Computed values

Task: estimate the RPBE//rev-vdW-DF2 result for *MoOCl → *MoCl + *O on Mo(110) predosed with oxygen to 10.7 atoms nm⁻² (slab area 1.12 × 10⁻¹⁴ cm² per cell) (remark: the layer rearranges into a higher form than its reference, and a lower one may exist; the layer has a lower arrangement that the search missed; the barrier may be too high, as the path starts above the reactants' lowest state; the saddle has no imaginary mode on a rigid slab).
Answer: E$_a$ from the adsorbed reactant 1.08 eV

Q: What does rev-vdW-DF2 give for CH$_2$CCH* dissociation into CH$_2$C* and CH* on Ru(0001) (remark: this method missed its lab check)?
A: The E$_a$ from the adsorbed reactant is 0.78 eV.

Task: estimate the rev-vdW-DF2 result for the surface reaction SiClI$_2$(a) → SiClI(a) + I(a) on the Si termination of hexagonal MoSi$_2$(10$\bar{1}$1) (remark: this method missed its lab check; the surface itself rearranges).
Answer: E$_a$ from the adsorbed reactant 0.08 eV

Task: estimate the r²SCAN+rVV10//rev-vdW-DF2 result for the reaction RhCp(CO)2* → Rh(CO)2* + (Cp)* on Rh(111) precovered with 12.7 H per nm² (slab area 1.57 × 10⁻¹⁴ cm² per cell) (remark: the same calculation in rev-vdW-DF2 missed its lab check on clean surfaces' barriers; DFT didn't follow the whole path; the slab's lower magnetic state isn't used).
Answer: E$_a$ from the adsorbed reactant 0.67 eV and energy of the activated complex relative to the reactant in the gas phase -2.37 eV

Task: estimate the optB88-vdW//rev-vdW-DF2 result for CH$_3$CCHC(CH$_3$)O(a) → CH$_3$CCHCCH$_3$(a) + O(a) on Al$_3$Sc(111)-Al/Sc (remark: the same calculation in rev-vdW-DF2 missed its lab check).
Answer: E$_a$ from the adsorbed reactant 0.55 eV

Task: estimate the rev-vdW-DF2 result for the elementary step *AlH(N(CH$_3$)$_3$) → *Al(N(CH$_3$)$_3$) + *H on the Al/Ni termination of NiAl(110) (remark: this method missed its lab check).
Answer: E$_a$ from the adsorbed reactant 0.24 eV

Task: estimate the RPBE//rev-vdW-DF2 result for the reaction CCHCH2CHCCH2CH2CHO* → CCHCH2CHCCH2CH2CO* + H* on Ir(111).
Answer: E$_a$ from the adsorbed reactant 0.10 eV

Q: What does RPBE//rev-vdW-DF2 give for SiH$_3$CH$_3$* → CH$_3$* + SiH$_3$* on Ni-terminated δ-Ni$_2$Si(100) (lattice parameters b < a < c) (remark: it probably has a faster way to split; an earlier saddle may be higher)?
A: The E$_a$ from the adsorbed reactant is 1.12 eV and the energy of the activated complex relative to the reactant in the gas phase is 0.07 eV.